First-principles data

We ran r2SCAN+U on La2FeSbO7 [Imma] and found that its magnetic moment is 0.00 μB/atom. We ran r2SCAN+U on KFeCr$_{2}$O$_{8}$ [C2/m] and found that its magnetic moment is 0.00 μB/atom.